Computed values

## TiN(100) (clean surface), reaction [C6H6N]* + Ru(chd)(CO)3 → [C6H6N]Ru(chd)(CO)2* + CO (Ru(chd)(CO)3 = tricarbonyl(1,3-cyclohexadiene)ruthenium) at a full inhibitor layer of aniline (bound by aniline → C6H6N* + ½ H2; 4.5 per nm²), less one molecule per cell,, 1.78 nm² surface unit cell
r²SCAN+rVV10 results
remark: a spectator ligand has slipped on or left its metal; an unconfirmed saddle
transition-state Bader charge of the reacting N atom: -1.25 e
transition-state Bader charge of the reacting Ru atom: 0.86 e
transition-state Bader charge of the reacting C atom: 1.15 e

## α-cristobalite SiO2(101) with a surface OCH3 density of 4.9 nm⁻², tricarbonyl(trimethylenemethane)ruthenium adsorbed, 1.63 nm² surface unit cell
r²SCAN+rVV10 results
remark: not checked against measurements
energy of molecular adsorption, with negative values meaning bound: -0.53 eV

## clean Cu(111) surface, reaction 2 PC6H6O3* → PC6H6O2* + PC6H5O3* + HO* at a full inhibitor layer of phenylphosphonic acid (bound by PhPO3H2 → PC6H6O3* + ½ H2; 4.7 per nm²), 1.48 nm² surface unit cell
rev-vdW-DF2//r²SCAN+rVV10 results
remark: r2SCAN+rVV10 missed its lab check on layers' densities and losses
barrier height: 2.53 eV

## amorphous Si3N4 surface with 4.3 NH2 nm⁻² and 4.3 NH nm⁻², reaction N-H* + NiCp2 → N-Ni(C5H5)* + CpH (NiCp2 = bis(cyclopentadienyl)nickel), 1.16 nm² surface unit cell
ωB97M-V//r²SCAN+rVV10 results
remark: r2SCAN+rVV10 missed its lab check on barriers; a lower path may exist; a spin crossing wasn't calculated; its edge-sharing tetrahedra may be unusually reactive; one patch of a glass that a learned potential made; the slab has a lower form
activation energy Ea referenced to the adsorbed state: 1.98 eV
saddle-point energy relative to the isolated reactants: 1.19 eV

## clean Co(0001) surface, reaction Ru(tmm)(CO)3 → Ru(tmm)(CO)2* + CO* (Ru(tmm)(CO)3 = tricarbonyl(trimethylenemethane)ruthenium) at a full inhibitor layer of butanal (bound by butanal → C4H7O* + ½ H2; 6.1 per nm²), supercell area 1.47 nm², p_gas = 10 Pa
transition-state theory on r²SCAN+rVV10 results
remark: not checked against measurements; from a constrained structure, not a true saddle; the inhibitors move aside, over an unknown barrier; with estimated vibrations
log10 of the prefactor of the reaction from the adsorbed state in s⁻¹ at 250 °C: 12.5
log10[k(250 °C)/s⁻¹] for the adsorbed precursor state reacting: -48.4

## bare W(110), reaction Ta(NtBu)(NMe2)3 → Ta(NtBu)(NMe2)2* + NMe2* (Ta(NtBu)(NMe2)3 = (tert-butylimido)tris(dimethylamido)tantalum) at a full inhibitor layer of aniline (bound by aniline → C6H6N* + ½ H2; 2.7 per nm²), 1.48 nm² cell
rev-vdW-DF2//r²SCAN+rVV10 results
remark: not checked against measurements; the inhibitors move aside, over an unknown barrier
saddle-point energy relative to the isolated reactants: 0.78 eV
activation energy Ea referenced to the adsorbed state: 1.63 eV
transition-state destabilization by the inhibitor (positive if raised), inhibited minus uninhibited surface at their respective best sites: 4.50 eV
energy change of reaction from isolated reactants to adsorbed products: -0.11 eV

## bare Ru(0001), reaction Hf(MeCp)2Me2 → Hf(MeCp)Me2* + MeCp* (Hf(MeCp)2Me2 = dimethylbis(methylcyclopentadienyl)hafnium) at a full inhibitor layer of aniline (bound by aniline → C6H6N* + ½ H2; 1.9 per nm²), 1.57 nm² cell
r²SCAN+rVV10 results
remark: not checked against measurements; other bonds change too
energy change of reaction from isolated reactants to adsorbed products: -0.28 eV

## a-MoO3 surface (4.1 OH nm⁻²) representing the native oxide of molybdenum, reaction C2H3O2* + H2O → AcOH + OH* at a full inhibitor layer of acetic acid (bound by AcOH + OH* → C2H3O2* + H2O; 4.1 per nm²), 1.46 nm² surface unit cell
ωB97M-V//r²SCAN+rVV10 results
remark: r2SCAN+rVV10 missed its lab check on layers' densities and losses; from a constrained structure, not a true saddle; one patch of a glass that a learned potential made
activation energy Ea referenced to the adsorbed state: 0.61 eV
saddle-point energy relative to the isolated reactants: 0.18 eV

## amorphous HfO2 film surface with an areal OH density of 6.7/nm², reaction O-H* + HfCp(OMe)3 → O-Hf(C5H5)(OMe)2* + MeOH (HfCp(OMe)3 = (cyclopentadienyl)trimethoxohafnium) at a full inhibitor layer of bis(dimethylamino)dimethylsilane (bound by SiMe2(NMe2)2 + H* → SiC4H12N* + C2H7N; 1.7 per nm²), supercell area 1.19 nm², p_gas = 10 Pa
transition-state theory on r²SCAN+rVV10 results
remark: not checked against measurements; from a constrained structure, not a true saddle; includes a rearrangement of the surface; one patch of a glass that a learned potential made; the top may be a constrained point on the way into the layer; with estimated vibrations
log10 of the prefactor of the reaction from the adsorbed state in s⁻¹ at 250 °C: 8.1
log10[k(250 °C)/s⁻¹] for the adsorbed precursor state reacting: 0.6

## Al2O3 (amorphous, 7.2 surface F per nm²), reaction Ru(tmm)(CO)3 → Ru(tmm)(CO)2* + CO (Ru(tmm)(CO)3 = tricarbonyl(trimethylenemethane)ruthenium) at a full inhibitor layer of (dimethylamino)trimethylsilane (bound by SiMe3(NMe2) → SiMe3(NMe2)*; 0.9 per nm²), 1.11 nm² surface unit cell
HSE06-D3(BJ)//r²SCAN+rVV10 results
remark: not checked against measurements; one patch of a glass that a learned potential made; the slab has a lower form
saddle-point energy relative to the isolated reactants: 0.94 eV
activation energy Ea referenced to the adsorbed state: 1.85 eV
transition-state destabilization by the inhibitor (positive if raised), inhibited minus uninhibited surface at their respective best sites: 0.32 eV
energy change of reaction from isolated reactants to adsorbed products: 0.76 eV
E(separated products) − E(separated reactants): 0.98 eV

## hydroxylated monoclinic ZrO2(-111), with 4.5 bridging OH per nm², carrying the product of O-H* + Ru(cymene)(chd) → O-Ru(cymene)(chd·H)*, reaction Ru(cymene)(chd·H)* + H2 → RuH(cymene)* + chd·H2, supercell area 1.33 nm², p_gas = 10 Pa
transition-state theory on rev-vdW-DF2//r²SCAN+rVV10 results
remark: not checked against measurements
kB T² d ln k_des/dT for the gaseous product at 250 °C: 0.84 eV
log10[k_des(product) (s⁻¹)] at 250 °C: 10.1

## Si(100)-(2×1), with one NH2 and one H on each dimer, and every NH2 on the same side of the row, reaction Si-H* + Ru(EtCp)2 → Si-Ru(EtCp)* + EtCpH (Ru(EtCp)2 = bis(ethylcyclopentadienyl)ruthenium) at a full inhibitor layer of butanethiol (bound by BuSH + NH2* → C4H9S* + NH3; 3.4 per nm²), 1.18 nm² cell
rev-vdW-DF2//r²SCAN+rVV10 results
remark: not checked against measurements
saddle-point energy relative to the isolated reactants: 1.84 eV
activation energy Ea referenced to the adsorbed state: 2.45 eV
energy change of reaction from isolated reactants to adsorbed products: 1.67 eV
E(separated products) − E(separated reactants): 1.15 eV

## Ge(100)-(2×1), with one H on each dimer atom, Mo(CO)6 adsorbed, 1.28 nm² cell
ωB97M-V//r²SCAN+rVV10 results
remark: not checked against measurements
energy of molecular adsorption, with negative values meaning bound: -0.53 eV

## bare Cu(100) versus amorphous SiO2 with 4.1 OH per nm², initial uptake of tetrakis(ethylmethylamido)hafnium with no inhibitor, precursor at 10 Pa
transition-state theory on rev-vdW-DF2//r²SCAN+rVV10 (no better than guessing on published processes) results
remark: this method missed its lab check on sticking probabilities; first steps on ideal surfaces, not a film's selectivity; one patch of a glass that a learned potential made; the limits are for a further step that takes 1 s or no time; the slab has a lower form; this approach missed its lab check on selectivity; uptake on Cu(100) may be too high; uptake on SiO2 may be too high
lower bound on the uptake rate on Cu(100) relative to that on SiO2 at 250 °C, as log10: -2.8
lower bound on the uptake rate on Cu(100) relative to that on SiO2 at 350 °C, as log10: -3.8

## disordered RuO2 layer on Ru(0001), with 3.8 OH per nm² (a model of ruthenium's native oxide), reaction O-H* + HfCpCl3 → O-Hf(C5H5)Cl2* + HCl (HfCpCl3 = trichloro(cyclopentadienyl)hafnium), 1.57 nm² cell
optB88-vdW//r²SCAN+rVV10 results
remark: not checked against measurements; a structure isn't fully relaxed; its electronic state is in doubt; one patch of a glass that a learned potential made; other bonds change too
energy change of reaction from isolated reactants to adsorbed products: -0.59 eV
desorption energy of the gaseous by-product: 0.22 eV